DFT results

[r2SCAN+rVV10//rev-vdW-DF2] the reaction Mo((CH3)3CN)2(N(CH3)2)2(g) + 8/3 O3(g) → Mo(s) + 2 CH3C(CH2)CH3(g) + 4 CO2(g) + 7 H2(g) + 2 N2(g) (remark: this method missed its lab check, putting depositions too far uphill): electronic reaction energy = -16.01 eV, reaction free energy with each gas at 1 bar (200 °C) = -24.68 eV, reaction free energy with each gas at 1 bar (300 °C) = -26.17 eV, reaction free energy with each gas at 1 bar (400 °C) = -27.68 eV
[optB88-vdW//rev-vdW-DF2] reaction Rh(CH2CHCHCH2)Cp(g) + 1/4 CH3OH(g) → Rh(s) + CpH(g) + CH2CHCHCH2(g) + 1/4 CO(g) (remark: this method missed its lab check, putting depositions too far uphill): electronic reaction energy = 0.15 eV, reaction free energy with each gas at 1 bar (200 °C) = -0.79 eV, reaction free energy with each gas at 1 bar (300 °C) = -0.97 eV, reaction free energy with each gas at 1 bar (400 °C) = -1.14 eV
[RPBE//rev-vdW-DF2] reaction Ru(MeCp)2(g) + CH3CH(CH3)OH(g) → Ru(s) + CH3C(CH3)O(g) + 4 CH3CCH(g) (remark: this method missed its lab check, putting depositions too far uphill): electronic reaction energy = 6.14 eV, reaction free energy with each gas at 1 bar (200 °C) = 2.87 eV, reaction free energy with each gas at 1 bar (300 °C) = 2.27 eV, reaction free energy with each gas at 1 bar (400 °C) = 1.67 eV